- rhombohedral BaC4Ca3O12 (R32): GW (G₀W₀@r2SCAN) calculated least direct gap 8.16 eV, quasiparticle weight at valence top 0.80, quasiparticle weight at conduction bottom 0.87, calculated band gap with spin-orbit coupling 8.16 eV, calculated least direct gap with spin-orbit coupling 8.16 eV
- monoclinic CsRbSb2Se4 (C2): r2SCAN+rVV10 electrons per atom (filled shells, Sb 5p) 2.6, electrons per atom (filled shells, Se 4p) 4.7, band centre from the valence band top (filled shells, Se 4p) -1.72 eV